First-principles data

MS2 run on Ti2MnIn in P4/mmm, No. 123, at 8 GPa finished: volume = 15.0 Å³ per atom
PBEsol run on InGa6Sb5As2 in R3m, No. 160, +1.5% biaxial strain in the (0001) plane finished: volume = 28.3 Å³ per atom
vdW-DF2 run on LaW2SiGeC in P4mm, No. 99, on the lattice of LaCr2SiGeC finished: density of states within about 0.2 eV of the Fermi level = 0.524 states/eV per atom
PBEsol run on Zr2TaVGe2 in Immm, No. 71 finished: elastic Debye temperature = 389.2 K
MACE-MPA-0 (machine-learned potential) run on BaY2FeO6 in R-3, No. 148 finished: elastic constant C44 = 12.26 GPa, Poisson's ratio (Hill average) = 0.349, longitudinal speed of sound in a polycrystal = 4.635 km/s, transverse speed of sound in a polycrystal = 2.233 km/s, elastic Debye temperature = 298.3 K
PBEsol run on Ba2AgIn7 in P-4m2 finished: formation energy = -0.38 eV per atom
PBEsol run on NiCo2Ir2ZnGa2 in P4mm, No. 99 finished: density of states within about 0.2 eV of the Fermi level = 0.572 states/eV per atom, spin polarisation near the Fermi level = -33.25 %, largest spin moment on one atom = 0.872 μB
N12 run on Zr2Co6B in Fm-3m, No. 225 finished: net magnetic moment = 0.28 μB per atom
PBEsol run on InGaAl5P7 in R3m, No. 160, +2% biaxial strain in the (0001) plane finished: volume = 21.7 Å³ per atom
rVV10 run on C24H15F6O8PSe8 in P-1, on the lattice of C24H15F6O8PS8 finished: computed band gap = 0.00 eV
SCAN+rVV10 run on ZrTe5 in Cmcm, -0.75% uniaxial strain along [001] finished: volume = 33.5 Å³ per atom
PBEsol run on NpCuSbO in P4/nmm, No. 129 finished: density of states within about 0.2 eV of the Fermi level = 1.517 states/eV per atom, spin polarisation near the Fermi level = 87.72 %, largest spin moment on one atom = 3.437 μB
MACE-MPA-0 (machine-learned potential) run on Zr2Cu3Ga in Fmmm, No. 69 finished: formation energy = -0.30 eV per atom
PET-OMAD-S (machine-learned potential) run on GaVSe4 in Pnc2, No. 30 (remark: without LO-TO splitting) finished: highest zone-center phonon frequency = 275 cm⁻¹
r2SCAN run on Ta6VCrMn8 in I4/mmm, No. 139 finished: volume = 13.4 Å³ per atom
M06-SX run on Ag3NO3Se in R3c, No. 161, +1% uniaxial strain along [1-100] finished: computed band gap = 2.17 eV